Calculated properties

Calculations on La2YMn4Sn4 in Immm with r2SCAN (remark: not the ground state) yield a density of states within about 0.4 eV of the Fermi level of 0.701 states/eV per atom, a spin polarisation near the Fermi level of -63.94 % and a largest spin moment on one atom of 4.129 μB.

With r2SCAN, we obtain for TiCuGa2 in Cmcm a volume of 14.7 Å³/atom.